{"compound": "ZnCo4Sc3", "space_group": "R-3m, No. 166", "method": "r²SCAN", "length of lattice vector a [Å]": 4.293, "length of lattice vector c [Å]": 20.96, "calculated density [g/cc]": 6.490, "mean nearest-neighbour distance [Å]": 2.547}
{"compound": "Co2IrGeSi2", "space_group": "Amm2, No. 38", "method": "GGA-PBEsol", "length of lattice vector a [Å]": 2.792, "cell length b [Å]": 4.077, "length of lattice vector c [Å]": 12.56, "calculated density [g/cc]": 10.20, "mean nearest-neighbour distance [Å]": 2.431}